First-principles data

Formula & Case & Functional & Remark & Result \\
\hline
reduced-density amorphous InGaZnO4 (ρ = 4.75 g cm⁻³) & 24 In atoms, undefected host, quenched structure no. 8 & HSE06 on r2SCAN geometries & such values missed their lab check, which had only other elements; a learned potential made the glass & mean absolute C_Q(¹¹⁵In) (all sites) 199 MHz; mean indium-115 quadrupolar coupling magnitude C_Q for the 5 atoms with 4 oxygen nearest neighbours 209 MHz; mean indium-115 quadrupolar coupling magnitude C_Q for the 14 atoms with 5 oxygen nearest neighbours 203 MHz; mean indium-115 quadrupolar coupling magnitude C_Q for the 5 atoms with 6 oxygen nearest neighbours 175 MHz \\
non-crystalline SiO2 with 4.1 surface OH groups per square nanometer & reaction [C4H9O3P]H* + Ru(EtCp)(dmpd) → [C4H9O3P]Ru(EtCp)* + Hdmpd (Ru(EtCp)(dmpd) = (2,4-dimethylpentadienyl)(ethylcyclopentadienyl)ruthenium) at a full inhibitor layer of butylphosphonic acid (bound by BuPO3H2 + OH* → PC4H10O3* + H2O; 3.4 per nm²), less one molecule per cell,, 1.45 nm² supercell, gas pressure 10 Pa & transition-state theory on rev-vdW-DF2//r2SCAN+rVV10 & not checked against measurements; one patch of a glass that a learned potential made; the slab has a lower form; with estimated vibrations & Arrhenius-form activation energy for release of the gaseous product from the surface at 250 °C 1.67 eV; log10 of the desorption rate constant of the gaseous product in s⁻¹ at 250 °C 3.5 \\